Calculated properties

PET-OMat-S (machine-learned potential) run on SrPd₃Au₂ (P6/mmm) finished: elastic stiffness c44 = 41.47 GPa, Poisson's ratio (Voigt–Reuss–Hill average) = 0.316, aggregate compressional wave velocity V_P = 3.755 km/s, polycrystalline transverse sound velocity = 1.946 km/s, Debye temperature (elastic) = 238.3 K
MACE-MPA-0 (machine-learned potential) run on HfTiPd2Ge4 (P4mm) finished: elastic stiffness c44 = 67.64 GPa, Poisson's ratio (Voigt–Reuss–Hill average) = 0.299, aggregate compressional wave velocity V_P = 4.741 km/s, polycrystalline transverse sound velocity = 2.541 km/s, Debye temperature (elastic) = 330.0 K
PET-MAD-S 1.6 (machine-learned potential) run on MgHfTiAg (P4mm) finished: elastic stiffness c44 = 65.60 GPa, Poisson's ratio (Voigt–Reuss–Hill average) = 0.295, aggregate compressional wave velocity V_P = 4.049 km/s, polycrystalline transverse sound velocity = 2.183 km/s, Debye temperature (elastic) = 270.4 K
PET-MAD-S 1.6 (machine-learned potential) run on VWSiC3 (P3m1) finished: elastic stiffness c44 = 65.73 GPa, Poisson's ratio (Voigt–Reuss–Hill average) = 0.329, aggregate compressional wave velocity V_P = 6.866 km/s, polycrystalline transverse sound velocity = 3.465 km/s, Debye temperature (elastic) = 513.4 K
SevenNet-0 (machine-learned potential) run on Ta₂Ag₉Ni (P4/mmm), constrained to the Ta₂Pt₉Ni lattice finished: elastic stiffness c44 = 54.35 GPa, Poisson's ratio (Voigt–Reuss–Hill average) = 0.419
PET-MAD-S 1.6+D3(BJ) (machine-learned potential) run on KBaTeF (P4/nmm) finished: elastic stiffness c44 = 18.00 GPa, Poisson's ratio (Voigt–Reuss–Hill average) = 0.289, aggregate compressional wave velocity V_P = 3.361 km/s, polycrystalline transverse sound velocity = 1.832 km/s, Debye temperature (elastic) = 195.3 K
EAM (force field) run on CoPt2Ni9 (P4/mmm) finished: elastic stiffness c44 = 109.2 GPa, Poisson's ratio (Voigt–Reuss–Hill average) = 0.337, aggregate compressional wave velocity V_P = 4.973 km/s, polycrystalline transverse sound velocity = 2.467 km/s, Debye temperature (elastic) = 367.7 K
PET-OMat-S (machine-learned potential) run on MnMo₃Ga₄ (P4/mmm) (remark: not the ground state) finished: elastic stiffness c44 = 46.47 GPa, Poisson's ratio (Voigt–Reuss–Hill average) = 0.362